First-principles data

BaSr2Zr2SnO9 in Cmmm by GGA-PBE (remark: doubtful: the cell and its end members may not have kept one structure) => E_mix (ref. Ba3Zr2SnO9 and Sr3Zr2SnO9, both Cmmm) 1.074 meV/atom
orthorhombic Ba2 O9 Sn1 Sr1 Zr2 in #65 by rigid-ion Morse (force field) (remark: doubtful: the cell and its end members may not have kept one structure) => E_mix (ref. Ba3Zr2SnO9 and Sr3Zr2SnO9, both Cmmm) -0.685 meV/atom